Compound & Case & Functional & Result \\
\hline
polar orthorhombic (Pca21) ZrO₂ with Ti on 6.25% of the cation sites & (001) film, in-plane biaxial strain 0%, a single quasi-random Zr₃₀Ti₂O₆₄ configuration & r²SCAN+rVV10 & CN_eff(Ti) 5.7; mean bond length around Ti 2.004 Å; CN_eff(Zr) 6.7; mean bond length around Zr 2.143 Å; CN_eff(O) 3.3; mean bond length around O 2.131 Å \\
Ti-doped antipolar orthorhombic Pbca HfO₂ with 6.25% of the cation sites occupied by Ti & epitaxial constraint: polar phase (111), biaxial strain +1%, orientation of lowest energy for this phase, 1 SQS, Hf₃₀Ti₂O₆₄ & r²SCAN+rVV10 & CN_eff(Ti) 6.3; mean bond length around Ti 2.050 Å; CN_eff(Hf) 6.8; mean bond length around Hf 2.141 Å; CN_eff(O) 3.4; mean bond length around O 2.132 Å \\
non-polar orthorhombic Hf₀.₅Zr₀.₅O₂ (space group Pbcn) doped with 6.25 cat.% Ti & epitaxial constraint: polar phase (111), biaxial strain +3%, orientation of lowest energy for this phase, 1 SQS, Hf₁₅Zr₁₅Ti₂O₆₄ & r²SCAN+rVV10 & CN_eff(Ti) 5.5; mean bond length around Ti 1.965 Å; CN_eff(Hf) 5.8; mean bond length around Hf 2.088 Å; CN_eff(Zr) 5.8; mean bond length around Zr 2.106 Å \\